[r2SCAN] W (Im3̄m), ordered alloy with Pb on 1 of 16 W sites, uncharged W₁₅Pb ordered cell, symmetry Pm-3m, pulled along [100] under uniaxial stress: tensile Cauchy stress σ at a strain of 1% = 3.42 GPa, tensile Cauchy stress σ at a strain of 2.5% = 8.05 GPa, tensile Cauchy stress σ at a strain of 5% = 14.4 GPa, tensile Cauchy stress σ at a strain of 7.5% = 19.0 GPa, tensile Cauchy stress σ at a strain of 10% = 21.4 GPa, tensile Cauchy stress σ at a strain of 12.5% = 22.2 GPa
[RPBE] Ru (P6₃/mmc), ordered alloy with As on 1 of 16 Ru sites, neutral Ru₁₅As supercell, space group P6̄m2, uniaxial tension along [0001], all other stress components relaxed: tensile Cauchy stress σ at a strain of 12.5% = 29.3 GPa, tensile Cauchy stress σ at a strain of 15% = 28.1 GPa